Simulation summary

[PBEsol on HSE06 geometries] a-SiO2 on a-InGaZnO4 (model 2), O vacancy with added 2 H (charge +4; 0.2 Å into the amorphous SiO2 from the interface; nearest its centre are H at 0.9 Å, O at 1.7 Å and O at 1.8 Å) in a stack (remark: atoms' shifts narrowly missed their lab check; one small model of the interface; atoms move off their sites; the passivant doesn't stay bonded at the defect): defect-induced O 1s core-level binding energy shift (initial-state approximation, single atom at 3.2 Å from the defect centre, lower-valued of 2 groups there) = 1.22 eV, initial-state O 1s core-electron binding energy shift (ΔCEBE) induced by the defect on one atom lying 3.2 Å from its centre, the higher in value of 2 classes at that radius = 2.27 eV, change in initial-state In 3d binding energy caused by the defect at one atom 3.2 Å from its centre = 1.43 eV, change in initial-state O 1s binding energy caused by the defect at one atom 3.4 Å from its centre = 1.23 eV, change in initial-state Si 2p binding energy caused by the defect at one atom 3.4 Å from its centre = 1.07 eV, change in initial-state O 1s binding energy caused by the defect at one atom 3.9 Å from its centre = 1.44 eV
[PBEsol on HSE06 geometries] 4H-SiC(1-100)/SiO2 interface structure, interstitial H (charge +1; 1.3 Å into the amorphous SiO2 from the interface; nearest its centre are H at 0.0 Å, O at 1.0 Å and O at 1.5 Å) in a stack (remark: atoms' shifts narrowly missed their lab check; one small model of the interface): change in initial-state O 1s binding energy caused by the defect at one atom 3.5 Å from its centre = 0.69 eV, change in initial-state Si 2p binding energy caused by the defect at one atom 3.6 Å from its centre = 0.52 eV
[PBEsol on HSE06 geometries] SiO2-capped Si0.75Ge0.25(001) pseudomorphically strained to silicon, Si vacancy (charge -1; spin moment 1 μB; 3.4 Å into the Si0.75Ge0.25 from the interface; nearest its centre are Si at 0.3 Å, Si at 2.1 Å and Si at 2.4 Å) in a stack (remark: atoms' shifts narrowly missed their lab check; one small model of the interface; the alloy is an ordered stand-in; atoms move off their sites; a bond of the stack has broken; the defect has rebonded away from its first site): initial-state O 1s core-electron binding energy shift (ΔCEBE) induced by the defect on one atom lying 3.8 Å from its centre, the higher in value of 2 classes at that radius = -0.20 eV, change in initial-state Si 2p binding energy caused by the defect at one atom 3.9 Å from its centre = -0.30 eV, change in initial-state Ge 2p binding energy caused by the defect at one atom 3.9 Å from its centre = -0.31 eV
[PBEsol on HSE06 geometries] SiO2/Si(111) stack, Si dangling bond (backed by two O and one Si) (charge +1; 1.2 Å into the amorphous SiO2 from the interface; nearest its centre are Si at 0.0 Å, O at 1.6 Å and O at 1.6 Å) in a stack (remark: atoms' shifts narrowly missed their lab check; one small model of the interface): change in initial-state O 1s binding energy caused by the defect at one atom 3.9 Å from its centre = 0.59 eV, change in initial-state Si 2p binding energy caused by the defect at one atom 4.0 Å from its centre = 0.43 eV, change in initial-state O 1s binding energy caused by the defect at one atom 4.1 Å from its centre = 0.60 eV
[PBEsol on HSE06 geometries] La-doped HfO2/SiO2 bilayer on the Si(001) substrate, O vacancy with added H (charge +3; 2.2 Å into the amorphous HfO2 from the SiO2/HfO2 interface nearest the channel's upper face; nearest its centre are H at 0.0 Å, O at 1.0 Å and O at 1.6 Å) in a stack (remark: atoms' shifts narrowly missed their lab check; one small model of the interface; includes a wider rearrangement of the stack; atoms move off their sites; the passivant doesn't stay bonded at the defect): change in initial-state O 1s binding energy caused by the defect at one atom 1.0 Å from its centre = 1.22 eV, change in initial-state O 1s binding energy caused by the defect at one atom 1.6 Å from its centre = 0.81 eV, change in initial-state O 1s binding energy caused by the defect at one atom 2.2 Å from its centre = 0.47 eV, change in initial-state Si 2p binding energy caused by the defect at one atom 2.5 Å from its centre = 0.52 eV, defect-induced Hf 4f core-level binding energy shift (initial-state approximation, single atom at 2.6 Å from the defect centre, lower-valued of 2 groups there) = 0.58 eV, initial-state Hf 4f core-electron binding energy shift (ΔCEBE) induced by the defect on one atom lying 2.6 Å from its centre, the higher in value of 2 classes at that radius = 0.79 eV
[PBEsol on HSE06 geometries] amorphous InGaZn4O7 with an amorphous HfO2 overlayer, O vacancy with added 2 H (charge +4; 1.8 Å into the amorphous HfO2 from the interface; nearest its centre are H at 1.4 Å, O at 1.8 Å and O at 1.9 Å) in a stack (remark: atoms' shifts narrowly missed their lab check; one small model of the interface; includes a wider rearrangement of the stack; the passivant doesn't stay bonded at the defect): change in initial-state O 1s binding energy caused by the defect at one atom 1.8 Å from its centre = 1.13 eV, change in initial-state O 1s binding energy caused by the defect at one atom 1.9 Å from its centre = 1.31 eV, change in initial-state O 1s binding energy caused by the defect at one atom 2.0 Å from its centre = 1.24 eV, change in initial-state Hf 4f binding energy caused by the defect at one atom 2.1 Å from its centre = 0.55 eV, change in initial-state Hf 4f binding energy caused by the defect at one atom 2.4 Å from its centre = 1.00 eV, change in initial-state O 1s binding energy caused by the defect at one atom 2.5 Å from its centre = 0.73 eV